DFT results

(101) surface of α-cristobalite SiO$_2$ with 4.9 Q³ silanols/nm², band of the Si-O stretch of OH bonded to Ru and Si (mixed with the bend of CH bonded to two C and Ru; one mode per cell) at the reacting site after the step O-H* + RuCp2 → O-Ru(C5H5)* + CpH, cell area 1.6 nm²
functional: PBEsol
remark: such values missed their lab check in r2SCAN+rVV10; the product may have lower forms
harm. freq.: 838 cm-1

Si(100)-2×1 saturated with one OH and one H per dimer (OH groups aligned on one side of the row), band of the bend of SiH bonded to three Si (4 modes per cell) at the reacting site before the step O-H* + O-MoO2Cl* → (O)2MoO2* + HCl (earlier: MoO2Cl2 binds at O-H and loses Cl as HCl), cell area 1.2 nm²
functional: rev-vdW-DF2
harmonic band position averaged over modes with intensities as weights: 589 cm-1

monoclinic HfO$_2$, Mg$_{\mathrm{Hf}}$–S$_{\mathrm{O}}$ pair, charge +4, at a 3-fold site of O, C1 symmetry, local vibrational mode: the highest of 2
functional: r2SCAN
remark: its lab check passed, but had no case like this
harm. freq.: 1020 cm-1
ω$_{harm}$ (³²S → ³⁴S at the defect S atom): 1009 cm-1

(0001) face of beta-Si$_3$N$_4$ carrying 6.0 NH$_2$ sites and 6.0 NH sites per nm², band of the bend of NH bonded to two Si (the 3rd highest in wavenumber of 3 such; one mode per cell) at the reacting site after the step N-HfCl3* + NH3 → N-HfCl2(NH2)* + HCl (earlier: HfCl4 binds at N-H and loses Cl as HCl), cell area 1.5 nm²
functional: PBEsol
remark: such values missed their lab check in r2SCAN+rVV10; the product may have lower forms; less sure, as it couples to atoms that were held
harm. freq.: 705 cm-1

beta-Ga2O3 [C2/m], Zr on Ga's site next to interstitial H, charge 0, at a 6-fold site of Ga, Cs symmetry, local vibrational mode: the 2nd highest of 3
functional: PBEsol at r²SCAN's lattice
harmonic mode frequency ω (80-site supercell, Brillouin zone sampled at one point): 1241 cm-1